{"formula": "MnSiP₅", "sg": "P1̄", "xc": "r²SCAN, of the electrons alone, at long wavelengths", "refractive index anisotropy (Δn)": 0.124, "optical refractive index": 4.251}
{"formula": "scheelite-type PbWO4", "sg": "I41/a", "observed": "size of the birefringence = 0.08 (stolzite, at 589 nm), refractive index = 2.3 (single crystal)", "xc": "r²SCANh, of the electrons alone, at long wavelengths", "refractive index anisotropy (Δn)": 0.056, "optical refractive index": 2.094}